DFT results

Formula; Space group; Case; Method; Remark; ²⁹Si isotropic hyperfine coupling constant [MHz]; b(²⁹Si) (A∥ = a + 2b) [MHz]
silicon; -; Ge_i, charge +1, spin 1/2, about C3v symmetry, nucleus: Si with 4 Si at 2.35 to 2.41 Å, 2.97 Å from the atom with the most spin, mean of 3 alike; PBEsol on HSE06 geometries; "this charge is never the stable one; probably depends on the cell's size; the isotropic part lacks core polarization"; -9.48; -0.88
4H-SiC; P63mc; interstitial C next to interstitial O, 4H polytype, charge -1, spin 1/2, about Cs symmetry, nucleus: Si with 4 C at 1.82 to 1.93 Å and 1 O at 1.93 Å, 1.82 Å from the atom with the most spin; r2SCAN on HSE06 geometries; the isotropic part lacks core polarization; 31.6; 0.59